Ga_Si near the interface of the SiO2-capped polar faces of GaN, a-SiO2/GaN(000-1) N-face, interface 2, 1.3 Å into the a-SiO2, site bonded to 1 N and 3 O / HSE06 hybrid DFT (remark: one site in one model; this method missed its lab check) / A_iso(17O) of the atom with the highest spin population, q = 0: -66.8 MHz
oxygen interstitial near the heterointerface of an amorphous Al2O3 film on amorphous InGaZn4O7, a-InGaZn4O7 side, 5.7 Å from interface 1, nearest neighbors 1 Ga and 2 Zn (q = +1), 3 Ga (q = -2) / HSE06 hybrid DFT (remark: one site in one model; the defect moves or rebonds away from this site; this method missed its lab check) / A_iso(17O) of the atom with the highest spin population, q = +1: -48.4 MHz
oxygen interstitial near the heterointerface of an amorphous HfO2 film on amorphous SiO2, distance to interface 1 = 4.0 Å, in a-SiO2, CN(O) = 2 at q = +2, CN(Hf) = 3 at q = -2 / HSE06 hybrid DFT (remark: one site in one model; its depth differs with its charge; this method missed its lab check) / A_iso(17O) of the atom with the highest spin population, q = +1: -50.5 MHz